Computed values

At the transition-state theory on r2SCAN+rVV10 (no better than guessing on published processes) level, the initial uptake of MoCl5 after the inhibitor butanal (100 Pa; a layer with a one-molecule gap in each cell wherever it stays) on bare Mo(110) vs. a-SiO2 (4.1 OH/nm²) (precursor at 10 Pa) (remark: this method missed its lab check on sticking probabilities; first steps on ideal surfaces, not a film's selectivity; one patch of a glass that a learned potential made; the limits are for a further step that takes 1 s or no time; the slab has a lower form; this approach missed its lab check on selectivity; uptake on Mo(110) is rough; uptake on SiO2 may be too low) shows a lower limit of log10 of the uptake-rate ratio Mo(110)/SiO2 at 550 °C of 0.8 and an upper estimate of log10 of the uptake rate on Mo(110) relative to SiO2 at 550 °C of 2.2.